Calculated properties

With HSE06 on r2SCAN geometries, we obtain for a Zn atom (bonded to 5 O; 3.37 Å from the defect) at an O vacancy (charge +2; the missing O was bonded to 2 In, 1 Ga and 1 Zn; nearest metals In at 2.3 Å, Zn at 2.5 Å, Ga at 2.8 Å, In at 2.8 Å and Ga at 3.0 Å) in amorphous phase of In-Ga-Zn-O with 1:1:2 cation stoichiometry (remark: such values missed their lab check; a learned potential made the glass; the sign means little, as η is near 1) a ⁶⁷Zn quadrupole coupling C_Q (eQV_zz/h) of 16.9 MHz.
Calculations on a Zn atom (bonded to 4 O; 3.09 Å from the defect) at interstitial H (charge -1; as H on metal; nearest metals Zn at 1.6 Å, Ga at 1.8 Å, Ga at 2.9 Å, Zn at 3.1 Å and Zn at 3.2 Å) in amorphous Ga-Zn oxide (Ga:Zn = 2:1) with LAK on r2SCAN geometries (remark: such values missed their lab check; a learned potential made the glass; usually not the lowest form at this charge; the sign means little, as η is near 1) yield a ⁶⁷Zn quadrupole coupling C_Q (eQV_zz/h) of -19.1 MHz.
With LAK on r2SCAN geometries, we obtain for a Zn atom (with a share of the trapped electrons; neighbours O at 1.94, 2.02 and 2.06 Å; nearest metal Zn at 2.38 Å; 2.4 Å from the defect) at interstitial H (charge -1; as a hydroxyl; nearest metals Zn at 2.3 Å, Zn at 2.3 Å, Zn at 2.4 Å, Zn at 2.4 Å and Zn at 2.5 Å) in Ga-Zn-O in the amorphous phase (Ga:Zn at. ratio 1:5) (remark: such values missed their lab check; a learned potential made the glass; it may ionize in a larger cell; metals trap two of the electrons, and in HSE06 such forms are almost never as stable as charge +1; includes a lasting rearrangement of the glass) a ⁶⁷Zn quadrupole coupling C_Q (eQV_zz/h) of -16.5 MHz and an electric-field-gradient (EFG) asymmetry η of 0.75.
Calculations on a Zn atom (with a share of the trapped electrons; neighbours O at 1.93, 2.06 and 2.09 Å; nearest metal Ga at 2.47 Å; 1.67 Å from the defect) at an O vacancy holding one H (charge -1; as H on metal; the missing O was bonded to 1 Ga and 3 Zn; nearest metals Zn at 1.7 Å, Ga at 1.8 Å, Zn at 2.1 Å, Zn at 2.1 Å and Ga at 3.4 Å) in amorphous phase of In-Ga-Zn-O with 1:3:6 cation stoichiometry with LAK on r2SCAN geometries (remark: such values missed their lab check; a learned potential made the glass; it may ionize in a larger cell; metals trap two of the electrons, and in HSE06 such forms are almost never as stable as charge +1) yield a ⁶⁷Zn quadrupole coupling C_Q (eQV_zz/h) of 15.2 MHz and an electric-field-gradient (EFG) asymmetry η of 0.16.